Formula; Case; Method; Remark; O 1s BE shift (initial state only) vs. mean O BE of the defect-free film [eV]; O 1s BE shift (initial state only, same atom, defective minus pristine) [eV]
a-InGaO (In:Ga = 1:5); "O atom (bonded to 1 In and 2 Ga; 3.10 Å from the defect) at interstitial H (charge -1; as a hydroxyl; nearest metals Ga at 2.5 Å, In at 2.7 Å, Ga at 2.7 Å, Ga at 2.9 Å and Ga at 2.9 Å)"; r²SCAN; "not checked against measurements; a learned potential made the glass; metals trap two of the electrons, and in HSE06 such forms are almost never as stable as charge +1; without the cell's charged background, about 0.2 eV higher per unit of positive charge; with the core hole its sign may differ"; -0.18; -0.06
a-GaZnO (Ga:Zn = 5:1); "O atom (bonded to 3 Ga; 2.52 Å from the defect) at an O vacancy (charge +2; the missing O was bonded to 3 Ga; nearest metals Ga at 2.0 Å, Ga at 2.1 Å, Ga at 2.7 Å, Ga at 2.9 Å and Ga at 3.3 Å)"; r²SCAN; "not checked against measurements; a learned potential made the glass; includes a lasting rearrangement of the glass; without the cell's charged background, about 0.2 eV higher per unit of positive charge; with the core hole its sign may differ"; -0.30; -0.17
a-InZnO (In:Zn = 1:1); "O atom (bonded to 3 In; 3.22 Å from the defect) at an O vacancy holding one H (charge +1; as H on metal; the missing O was bonded to 3 In and 1 Zn; nearest metals Zn at 1.8 Å, In at 2.2 Å, In at 2.3 Å, In at 2.8 Å and In at 2.9 Å)"; r²SCAN; "not checked against measurements; a learned potential made the glass; without the cell's charged background, about 0.2 eV higher per unit of positive charge; with the core hole its sign may differ"; -0.17; 0.07
a-GaZnO (Ga:Zn = 1:5); "O atom (bonded to 1 Ga and 3 Zn; 3.01 Å from the defect) at an O vacancy holding one H (charge +1; as H on metal; the missing O was bonded to 1 Ga and 3 Zn; nearest metals Ga at 1.8 Å, Zn at 2.0 Å, Zn at 2.5 Å, Zn at 2.7 Å and Ga at 3.2 Å)"; r²SCAN; "not checked against measurements; a learned potential made the glass; without the cell's charged background, about 0.2 eV higher per unit of positive charge; with the core hole its sign may differ"; 0.40; 0.10
a-InZnO (In:Zn = 1:5); "O atom (bonded to 2 In and 2 Zn; 3.73 Å from the defect) at interstitial H (charge -1; as a hydroxyl; nearest metals Zn at 2.4 Å, Zn at 2.4 Å, Zn at 2.5 Å, Zn at 2.6 Å and Zn at 2.6 Å)"; r²SCAN; "not checked against measurements; a learned potential made the glass; it may ionize in a larger cell; metals trap two of the electrons, and in HSE06 such forms are almost never as stable as charge +1; includes a lasting rearrangement of the glass; without the cell's charged background, about 0.2 eV higher per unit of positive charge; with the core hole its sign may differ"; 0.16; 0.15
amorphous In-Ga-Zn oxide (In:Ga:Zn = 5:1:6); "O atom (bonded to 2 In and 1 Zn; 3.76 Å from the defect) at interstitial H (charge +1; as a hydroxyl; nearest metals Zn at 2.5 Å, Zn at 2.5 Å, Zn at 2.5 Å, Zn at 2.6 Å and Zn at 2.8 Å)"; r²SCAN; "not checked against measurements; a learned potential made the glass; includes a lasting rearrangement of the glass; without the cell's charged background, about 0.2 eV higher per unit of positive charge; with the core hole its sign may differ"; -0.52; 0.08
amorphous InGaZnO_x (In/Ga/Zn molar ratio 2/1/3); "O atom (bonded to 2 In, 1 Ga and 1 Zn; to 2 In, 1 Ga and 2 Zn without the defect; 3.39 Å from the defect) at interstitial H (charge -1; as a hydroxyl; nearest metals Zn at 2.4 Å, Zn at 2.5 Å, Ga at 2.5 Å, In at 2.8 Å and Ga at 3.0 Å)"; r²SCAN; "not checked against measurements; a learned potential made the glass; metals trap two of the electrons, and in HSE06 such forms are almost never as stable as charge +1; includes a lasting rearrangement of the glass; without the cell's charged background, about 0.2 eV higher per unit of positive charge; with the core hole its sign may differ"; -0.06; -0.19
a-InZnO (In:Zn = 2:1); "O atom (bonded to 3 In and 1 Zn; 2.64 Å from the defect) at an O vacancy holding two H (charge 0; as two H on metals; the missing O was bonded to 2 In and 2 Zn; nearest metals Zn at 2.1 Å, In at 2.3 Å, In at 2.5 Å, In at 3.0 Å and Zn at 3.3 Å)"; r²SCAN; "not checked against measurements; a learned potential made the glass; includes a lasting rearrangement of the glass; with the core hole its sign may differ"; 0.04; -0.07
amorphous InGaZnO_x (In/Ga/Zn molar ratio 2/3/1); "O atom (bonded to 1 In, 2 Ga and 1 Zn; 3.40 Å from the defect) at interstitial H (charge +1; as a hydroxyl; nearest metals Ga at 2.6 Å, Ga at 2.6 Å, In at 2.7 Å, Zn at 2.8 Å and Ga at 2.8 Å)"; r²SCAN; "not checked against measurements; a learned potential made the glass; includes a lasting rearrangement of the glass; without the cell's charged background, about 0.2 eV higher per unit of positive charge; with the core hole its sign may differ"; 0.29; -0.34
amorphous In2O3; "O atom (bonded to 3 In; 3.66 Å from the defect) at an O vacancy (charge 0; the missing O was bonded to 3 In; nearest metals In at 1.9 Å, In at 2.0 Å, In at 2.3 Å, In at 2.5 Å and In at 3.4 Å)"; r²SCAN; "not checked against measurements; a learned potential made the glass; it may ionize in a larger cell; includes a lasting rearrangement of the glass; with the core hole its sign may differ"; 0.04; -0.01
amorphous InGaZnO_x (In/Ga/Zn molar ratio 1/1/2); "O atom (bonded to 1 Ga and 2 Zn; 3.22 Å from the defect) at an O vacancy (charge +2; the missing O was bonded to 1 Ga and 3 Zn; nearest metals Zn at 2.1 Å, Zn at 2.3 Å, Ga at 2.9 Å, Zn at 2.9 Å and Zn at 3.4 Å)"; r²SCAN; "not checked against measurements; a learned potential made the glass; without the cell's charged background, about 0.2 eV higher per unit of positive charge; with the core hole its sign may differ"; -0.08; 0.21
amorphous Ga-Zn oxide (Ga:Zn = 1:1); "O atom (bonded to 1 Ga and 2 Zn; 3.03 Å from the defect) at interstitial H (charge -1; as H on metal; nearest metals Zn at 1.6 Å, Zn at 1.8 Å, Ga at 3.1 Å, Ga at 3.2 Å and Zn at 3.3 Å)"; r²SCAN; "not checked against measurements; a learned potential made the glass; usually not the lowest form at this charge; without the cell's charged background, about 0.2 eV higher per unit of positive charge; with the core hole its sign may differ"; -0.36; -0.03
amorphous InGaZnO_x (In/Ga/Zn molar ratio 1/3/6); "O atom (bonded to 2 Ga and 2 Zn; to 2 Ga and 1 Zn without the defect; 2.85 Å from the defect) at interstitial H (charge -1; as H on metal; nearest metals Zn at 1.6 Å, Zn at 1.9 Å, Zn at 2.7 Å, Ga at 2.9 Å and Zn at 3.3 Å)"; r²SCAN; "not checked against measurements; a learned potential made the glass; usually not the lowest form at this charge; includes a lasting rearrangement of the glass; without the cell's charged background, about 0.2 eV higher per unit of positive charge; with the core hole its sign may differ"; 0.17; 0.29
amorphous InGaZnO_x (In/Ga/Zn molar ratio 10/1/1); "O atom (neighbours Zn at 1.86 Å (which has 4 O), In at 2.08 Å (6 O), In at 2.14 Å (4 O); 2.7 Å from the defect) at an O vacancy (charge 0; the missing O was bonded to 2 In, 1 Ga and 1 Zn; nearest metals In at 1.4 Å, Ga at 1.7 Å, In at 2.5 Å, Zn at 2.6 Å and In at 3.5 Å)"; r²SCAN; "not checked against measurements; a learned potential made the glass; with the core hole its sign may differ"; -0.37; -0.50
a-InGaO (In:Ga = 1:1); "O atom (bonded to 2 In and 1 Ga; 3.10 Å from the defect) at an O vacancy holding two H (charge +2; as one H on metal and a hydroxyl; the missing O was bonded to 3 In and 1 Ga; nearest metals In at 2.0 Å, In at 2.2 Å, Ga at 2.4 Å, In at 2.8 Å and In at 3.8 Å)"; r²SCAN; "not checked against measurements; a learned potential made the glass; without the cell's charged background, about 0.2 eV higher per unit of positive charge; with the core hole its sign may differ"; 0.09; 0.04
amorphous InGaZnO_x (In/Ga/Zn molar ratio 1/4/1); "O atom (bonded to 3 Ga; 3.71 Å from the defect) at an O vacancy (charge +2; the missing O was bonded to 3 In and 1 Ga; nearest metals In at 2.4 Å, In at 2.5 Å, In at 2.5 Å, Ga at 2.5 Å and Ga at 3.2 Å)"; r²SCAN; "not checked against measurements; a learned potential made the glass; includes a lasting rearrangement of the glass; without the cell's charged background, about 0.2 eV higher per unit of positive charge; with the core hole its sign may differ"; -0.28; -0.37
a-InZnO (In:Zn = 5:1); "O atom (bonded to 3 In; 3.25 Å from the defect) at an O vacancy with one H 3.7 Å away (charge -1; as H on metal; the missing O was bonded to 3 In; the metals nearest to the vacant site are In at 1.9 Å, In at 2.0 Å, In at 2.4 Å, In at 2.7 Å and Zn at 4.0 Å)"; r²SCAN; "not checked against measurements; a learned potential made the glass; the structure isn't a minimum in HSE06; it may ionize in a larger cell; metals trap two of the electrons, and in HSE06 such forms are almost never as stable as charge +1; without the cell's charged background, about 0.2 eV higher per unit of positive charge; with the core hole its sign may differ"; -0.45; 0.05
amorphous In-Ga-Zn oxide (In:Ga:Zn = 3:2:1); "O atom (bonded to 2 In and 1 Ga; 2.80 Å from the defect) at an O vacancy (charge 0; the missing O was bonded to 1 In and 2 Ga; nearest metals Ga at 1.5 Å, Ga at 1.7 Å, In at 2.7 Å, Ga at 3.3 Å and Zn at 3.6 Å)"; r²SCAN; "not checked against measurements; a learned potential made the glass; with the core hole its sign may differ"; 0.00; -0.09
amorphous InGaZnO_x (In/Ga/Zn molar ratio 2/1/1); "O atom (bonded to 3 In and 1 Zn; 3.97 Å from the defect) at an O vacancy with one H 2.3 Å away (charge -1; as H on metal; the missing O was bonded to 1 In, 1 Ga and 1 Zn; the metals nearest to the vacant site are Ga at 1.6 Å, In at 1.8 Å, Zn at 2.6 Å, Zn at 2.9 Å and Ga at 3.4 Å)"; r²SCAN; "not checked against measurements; a learned potential made the glass; metals trap two of the electrons, and in HSE06 such forms are almost never as stable as charge +1; without the cell's charged background, about 0.2 eV higher per unit of positive charge; with the core hole its sign may differ"; 0.24; -0.04
amorphous In-Zn oxide (In:Zn = 1:2); "O atom (bonded to 1 In and 3 Zn; 2.54 Å from the defect) at an O vacancy holding one H (charge -1; as H on metal; the missing O was bonded to 2 In and 2 Zn; nearest metals Zn at 1.9 Å, In at 1.9 Å, Zn at 2.4 Å, In at 2.6 Å and Zn at 3.0 Å)"; r²SCAN; "not checked against measurements; a learned potential made the glass; it may ionize in a larger cell; metals trap two of the electrons, and in HSE06 such forms are almost never as stable as charge +1; without the cell's charged background, about 0.2 eV higher per unit of positive charge; with the core hole its sign may differ"; -0.45; -0.29
amorphous In-Ga-Zn oxide (In:Ga:Zn = 1:3:2); "O atom (bonded to 1 In, 1 Ga and 1 Zn; 2.85 Å from the defect) at an O vacancy holding one H (charge +1; as H on metal; the missing O was bonded to 2 In and 1 Ga; nearest metals In at 1.9 Å, In at 2.1 Å, Ga at 2.8 Å, Zn at 3.3 Å and Ga at 3.4 Å)"; r²SCAN; "not checked against measurements; a learned potential made the glass; without the cell's charged background, about 0.2 eV higher per unit of positive charge; with the core hole its sign may differ"; 0.07; 0.12
InGaZnO4 with an amorphous structure; "O atom (bonded to 2 In and 1 Ga; 3.50 Å from the defect) at an O vacancy holding one H (charge -1; as H on metal; the missing O was bonded to 3 In and 1 Zn; nearest metals In at 1.7 Å, Zn at 1.7 Å, In at 2.1 Å, In at 2.5 Å and Ga at 3.6 Å)"; r²SCAN; "not checked against measurements; a learned potential made the glass; it may ionize in a larger cell; metals trap two of the electrons, and in HSE06 such forms are almost never as stable as charge +1; without the cell's charged background, about 0.2 eV higher per unit of positive charge; with the core hole its sign may differ"; -0.35; -0.19
amorphous InGaZnO_x (In/Ga/Zn molar ratio 3/1/1); "O atom (of a hydroxyl; neighbours Ga at 1.93 Å (which has 5 O), Ga at 2.11 Å (6 O), In at 2.62 Å (6 O); H at 0.982 Å; 0.98 Å from the defect) at interstitial H (charge +1; as a hydroxyl; nearest metals Ga at 2.4 Å, In at 2.6 Å, Ga at 2.6 Å, In at 2.9 Å and In at 2.9 Å)"; r²SCAN; "not checked against measurements; a learned potential made the glass; without the cell's charged background, about 0.2 eV higher per unit of positive charge; with the core hole its sign may differ"; 0.40; 1.18
amorphous InGaZnO_x (In/Ga/Zn molar ratio 1/2/1); "O atom (bonded to 1 In, 1 Ga and 1 Zn; 3.37 Å from the defect) at interstitial H (charge -1; as a hydroxyl; nearest metals Ga at 2.3 Å, Ga at 2.3 Å, Zn at 2.8 Å, Zn at 3.0 Å and In at 3.0 Å)"; r²SCAN; "not checked against measurements; a learned potential made the glass; metals trap two of the electrons, and in HSE06 such forms are almost never as stable as charge +1; includes a lasting rearrangement of the glass; without the cell's charged background, about 0.2 eV higher per unit of positive charge; with the core hole its sign may differ"; -0.24; -0.33